formula, symmetry, theory, result
Cu2HgGeSe3S, Cm, HSE, theoretical E_g^dir 0.68 eV; calculated density 6.15 g/cm^3; energy relative to the most stable decomposition products 6 meV per atom
La5Th3Ge6, P1, r²SCAN, modulus of elasticity in shear 29 GPa; Young's modulus E 76 GPa